Within HSE06 on r2SCAN geometries, an In atom (bonded to 6 O; 3.11 Å from the defect) at interstitial H (charge -1; as H on metal; nearest metals In at 1.7 Å, In at 2.5 Å, In at 3.1 Å, In at 3.3 Å and In at 3.4 Å) in amorphous indium-zinc oxide (5:1 In:Zn) (remark: such values missed their lab check, which had only other elements; a learned potential made the glass; usually not the lowest form at this charge; includes a lasting rearrangement of the glass) is found to have a ¹¹⁵In quadrupole coupling C_Q (eQV_zz/h) of -351 MHz.